P2Se in P21/m by BEEF-vdW -> volume 23.5 Å^3/atom
LaNiO4 in P-1, +1% uniaxial strain along [001] by DFT (PBEsol) -> longest La–neighbour distance in the first coordination sphere 2.564 angstrom, average transverse strain -0.364 %